Computed values

With LDA, we obtain for a Mg2LaSnGe(100) slab [I4mm] (6.6 Å film) (remark: doubtful) a density of states within about 0.2 eV of the Fermi energy of 0.810 states/eV per atom.